crystal & space group & system & theory & remark & result & experiment \\
\hline
TaZnGa2 & I-4m2 & - & r2SCAN & - & average volume per atom 15 Å³/atom & - \\
InGa3Sb3As & P63mc & - & HSE06 & - & average volume per atom 29 Å³/atom & - \\
ordered Ba0.5Sr4Ca0.5Be2TiN6 & P4/nmm & - & r2SCAN & - & D_calc 4.21 g/cm^3 & - \\
NaHf6TaC6Bi2 & P-3m1 & (0001)-oriented surface & r2SCAN & - & E_vac − EF 2.9 eV & - \\
LaSF (lanthanum sulfofluoride) & P6_3/mmc & (10-11)-oriented surface & r2SCAN & - & surface energy γ 0.7 J/m^2 & - \\
Ta35AgTe5Se5 & P2 & - & r2SCAN+rVV10 & - & average volume per atom 20 Å³/atom & - \\
Ca5Zn7Mo6O30 & P1 & - & r2SCAN & - & average volume per atom 13 Å³/atom & - \\
LiF (lithium fluoride) & Pnma & - & r2SCAN & - & heat of formation -3.1 eV/atom & LiF (rock-salt, Fm-3m): formation enthalpy = -146.3 kcal/mol \\
Sr16PoTe15O64 & P2 & - & r2SCAN & - & calculated energy gap 2.2 eV & - \\
orthorhombic lanthanum yttriate & Pnma & ion: O, by: vacancy, directions: 3 & a learned potential (on structures that it relaxed and DFT didn't) & - & activation energy for oxygen migration in all three dimensions by the vacancy mechanism, from a machine-learned interatomic potential 0.54 eV & - \\
GaAlN2 & P3m1 & - & an optimally tuned hybrid (PBE-based, with a spin-orbit correction) & - & calculated band gap indirectness (E_dir − Eg) from the optimally tuned hybrid 0.00 eV & - \\
Bi2CdS4 & C2/m & - & r2SCAN+rVV10 & - & average volume per atom 24 Å³/atom & - \\
CsCdAs & P-6m2 & - & r2SCAN+rVV10 & - & heat of formation -0.5 eV/atom & - \\
Zr3N4 (trizirconium tetranitride) & I4_132 & He interstitial defect & r2SCAN & - & Eb of one added He atom -0.59 eV; V(host + one He atom) − V(host) 1.8 Å^3; change in total cell magnetisation on addition of one helium atom 0.00 μ_B & - \\
MgCrO4 (magnesium chromate(VI)) & P3_121 & - & r2SCAN & - & D_calc 2.40 g/cm^3; formation energy with respect to competing phases 92 meV atom⁻¹; atomization energy per atom 4.95 eV/atom & - \\
Ca2CuGa2As3 & P-6m2 & - & DD-r2SCANH with spin-orbit coupling & - & DD-r²SCANH direct–fundamental gap difference Eg,dir − Eg 0.00 eV & - \\
SrI2 & P42/mnm & - & HSE06 & - & heat of formation -1.9 eV/atom & SrI2 (Pbca): formation enthalpy = -563.1 kJ/mol (298 K) \\
Be3B2O3N2 & R3m & - & r2SCAN & - & heat of formation -2.2 eV/atom & - \\
CeYN2 & R-3m & - & r2SCAN & - & heat of formation -1.8 eV/atom & - \\
Ca2Pd5O12 & P-1 & - & r2SCAN & - & heat of formation -1.1 eV/atom & - \\
Cu23O12 & P222 & - & r2SCAN+U+rVV10 & the magnetic order is undecided & magnetic moment 0.0 μ_B/atom & - \\
CaZnZrF8 & I-4 & - & HSE06 & - & average volume per atom 14 Å³/atom & - \\
RuRhGe3 & P-4c2 & - & r2SCAN & - & magnetic moment 0.0 μ_B/atom & - \\
hexagonal Bi2Ge2Te5 & P-3m1 & - & r2SCAN+rVV10 & - & shear modulus 24 GPa; Young's modulus (Y) 59 GPa & - \\